Simulation summary

When K2NaFeBr6 (Fm-3m) is calculated with mBEEF (remark: not the ground state; doubtful), the hole mass (harmonic mean over directions) is 1.354 m_e.
When triclinic C₂H₇N₃S₂ (P-1) is calculated with LDA (remark: doubtful), the hole mass (harmonic mean over directions) is 3.718 m_e.
When tetragonal CdLiPS₄ (I-4) is calculated with TASK, the hole mass (harmonic mean over directions) is 1.158 m_e.
When orthorhombic Na₂SiSe₃ (Cmc2₁) (-1% biaxial strain parallel to (001)) is calculated with PBEsol, the hole mass (harmonic mean over directions) is 0.984 m_e, the energy relative to the unstrained cell is 1.201 meV/atom and the mean in-plane stress, positive in tension is -0.613 GPa.
We ran PBEsol on tetragonal AuSrSeF (P4/nmm) (remark: doubtful: the gap is so narrow that the bands may be inverted) and found that its hole mass (harmonic mean over directions) is 0.303 m_e.
We ran LDA on In3Ga4AlP8 (Pm) and found that its hole mass (harmonic mean over directions) is 0.195 m_e.
We ran r2SCAN on triclinic C₁₉Cr₂Fe₃O₁₉Sb₂ (P-1) (under uniaxial strain of -1% in the [010] direction) (remark: doubtful) and found that its hole mass (harmonic mean over directions) is 4.095 m_e.
We ran WC on orthorhombic ZnPb₂S₂Se (Cmc2₁) (-1.5% (001) biaxial strain, out-of-plane dimension fixed) and found that its hole mass (harmonic mean over directions) is 0.723 m_e.
When X2 phase yttrium oxyorthosilicate (+1.5% biaxial strain parallel to (010)) is calculated with PBEsol (remark: doubtful), the hole mass (harmonic mean over directions) is 1.850 m_e.
We ran PBEsol on cubic GeTiO₃ (remark: doubtful) and found that its hole mass (harmonic mean over directions) is 1.421 m_e.
When tetragonal SrNa₄Te₂F₂ (P4/mmm) is calculated with rev-vdW-DF2, the hole mass (harmonic mean over directions) is 1.008 m_e.
When HfO2 (Pmn21) is calculated with MVS (remark: doubtful), the hole mass (harmonic mean over directions) is 2.955 m_e.
We ran TASK on cubic WK₃O₄F (P-43m) (remark: doubtful) and found that its hole mass (harmonic mean over directions) is 8.693 m_e.
We ran rSCAN on orthorhombic GeSi₅ (C222) (+3% (001) biaxial strain, out-of-plane dimension fixed) and found that its hole mass (harmonic mean over directions) is 0.192 m_e, its energy relative to the unstrained cell is 23.83 meV/atom and its mean in-plane stress, positive in tension is 5.814 GPa.
When orthorhombic Cs₂GeClBr₃ (Immm) (-3% (001) biaxial strain, out-of-plane dimension fixed) is calculated with SCAN, the hole mass (harmonic mean over directions) is 0.147 m_e.
When rhombohedral GaScB₂O₆ (R-3) is calculated with PBEsol, the hole mass (harmonic mean over directions) is 2.025 m_e, the shear modulus (Hill average) is 93.68 GPa, the Young's modulus (Hill average) is 240.7 GPa, the elastic constant C11 is 380.7 GPa and the elastic constant C12 is 143.8 GPa.
We ran r2SCAN on Cu2AlGaSSe3 (P1) and found that its hole mass (harmonic mean over directions) is 0.413 m_e, its shear modulus (Hill average) is 33.42 GPa, its Young's modulus (Hill average) is 87.26 GPa, its Poisson's ratio (Hill average) is 0.306 and its longitudinal speed of sound in a polycrystal is 4.933 km/s.
We ran TPSS on Sc5InN6 (P2/m) and found that its hole mass (harmonic mean over directions) is 0.437 m_e.
We ran LDA on orthorhombic sodium silver phosphide Na₂AgP (Cmcm) (remark: doubtful) and found that its hole mass (harmonic mean over directions) is 0.441 m_e.
We ran r2SCAN on Sn5SiN8 (R-3m) and found that its hole mass (harmonic mean over directions) is 0.804 m_e.
When SrLaPSe (R3m) is calculated with PBEsol, the hole mass (harmonic mean over directions) is 0.579 m_e, the shear modulus (Hill average) is 35.68 GPa, the Young's modulus (Hill average) is 88.78 GPa, the elastic constant C11 is 106.3 GPa and the elastic constant C12 is 31.17 GPa.
When orthorhombic cyclooctasulfur oxide (Pca2₁) (under an applied pressure of 4 GPa) is calculated with r²SCAN+D3(BJ) (remark: doubtful), the hole mass (harmonic mean over directions) is 1.356 m_e.
We ran PBEsol on In3AuO6 (P-1) (at 2 GPa) and found that its hole mass (harmonic mean over directions) is 1.173 m_e and its median energy of the optical transitions is 5.702 eV.
When trigonal IrTeF (P3m1) is calculated with LDA (remark: doubtful: it relaxed to a cell whose proportions differ from the given one's by over 8%), the hole mass (harmonic mean over directions) is 0.245 m_e, the shear modulus (Hill average) is 28.30 GPa, the Young's modulus (Hill average) is 76.08 GPa, the elastic constant C11 is 186.0 GPa and the elastic constant C12 is 84.94 GPa.
We ran PBEsol on ZnIn2SnO6 (R3) and found that its hole mass (harmonic mean over directions) is 1.982 m_e and its median energy of the optical transitions is 7.466 eV.
We ran PBEsol on LiTaRhTl (F-43m) and found that its hole mass (harmonic mean over directions) is 0.402 m_e, its shear modulus (Hill average) is 60.72 GPa, its Young's modulus (Hill average) is 161.5 GPa, its elastic constant C11 is 204.4 GPa and its elastic constant C12 is 134.6 GPa.
We ran HSE06+D3 on triclinic C₂BrNO (P-1) (in the C₂ClNO lattice) (remark: doubtful) and found that its hole mass (harmonic mean over directions) is 3.404 m_e.
We ran LDA on rhombohedral calcium palladium oxide Ca₄PdO₆ (R-3c) (remark: doubtful) and found that its hole mass (harmonic mean over directions) is 1.794 m_e.
We ran MS-B86bl on chalcopyrite copper aluminum selenide (+3% biaxial strain parallel to (100)) and found that its hole mass (harmonic mean over directions) is 0.429 m_e, its energy relative to the unstrained cell is 9.287 meV/atom and its mean in-plane stress, positive in tension is 2.428 GPa.
We ran HSE06 on tetragonal Zr₂N₂O (I4/mmm) (+1% biaxial strain parallel to (100)) (remark: doubtful) and found that its hole mass (harmonic mean over directions) is 0.725 m_e.
We ran r2SCAN on monoclinic indium gallium aluminum phosphide In₃Ga₂AlP₆ (Pm) (under an applied pressure of 6 GPa) and found that its hole mass (harmonic mean over directions) is 0.362 m_e.
We ran TASK on SrBiFeSnO6 (R3) (remark: not the ground state; doubtful) and found that its hole mass (harmonic mean over directions) is 1.306 m_e.